Computed values

(101) face of α-cristobalite (SiO₂) bearing 4.9 single silanols (≡Si–OH) per square nanometre, reaction O-GaEt2* + H2O2 → O-GaEt(OOH)* + C2H6 (co-reactant's ligand exchange; following O-H* + GaEt3 → O-GaEt2* + C2H6; the grafted Ga is bonded to one O and one OH of the surface), cell area 1.63 nm² by r2SCAN+rVV10 => slab HOMO energy vs. vacuum after reaction (any gas-phase product removed) -6.22 eV, slab ε_LUMO referenced to the vacuum level (after the step, any evolved gas removed) -1.75 eV, Δμz per cell (z outward, surface after the step minus surface before, any gaseous product removed) -0.24 e Å